DFT results

Sc3GeN in Pm-3m, 6 GPa
functional: r²SCAN+SOC
mean density of states in a window of roughly ±0.2 eV centred on E_F: 0.527 states/eV per atom